Calculated properties

At the r²SCAN level, the (100) surface of Sn3O4 in P21/c shows a surface energy of 0.08 J/m2.

At the r2SCAN+U level, monoclinic F5MoTl2 (110) in No. 15 shows a surface energy of 0.22 J/m2.

According to r²SCAN, cubic CdIrY4 (110) in No. 216 has a surface energy of 1.21 J/m2.

According to r²SCAN, hexagonal AlCu2 (10-11) in No. 194 has a surface energy of 1.50 J/m2.

At the r2SCAN+U+rVV10 level, the (110) surface of Ni3(AsO4)2 in Cmce shows a surface energy of 1.46 J/m2.

At the r²SCAN level, the (001) surface of YSc2S4 in Cmcm shows a surface energy of 0.69 J/m2.

At the GGA-PBEsol level, the (11-22) surface of Ta5N6 in P63/mcm shows a surface energy of 2.34 J/m2.

According to r²SCAN, the (01-12) surface of rhombohedral ScCrO3 (scandium chromite) in No. 161 has a surface energy of 1.54 J/m2.

At the r²SCAN level, monoclinic AsCd2Ge2P3 (31-1) in No. 5 shows a surface energy of 0.76 J/m2.

According to r2SCAN+rVV10, monoclinic AsBePSn (021) in No. 9 has a surface energy of 1.09 J/m2.

According to r²SCAN, orthorhombic La2Se5Th (001) in No. 62 has a surface energy of 0.46 J/m2.

At the r²SCAN level, the (001) surface of ScSbTe in Pnma (remark: perhaps lowered by a distortion) shows a surface energy of 0.51 J/m2.